cubic K2O6PuY in Fm-3m, No. 225 was studied in r²SCAN, where its formation energy per atom equals -2.74 eV per atom.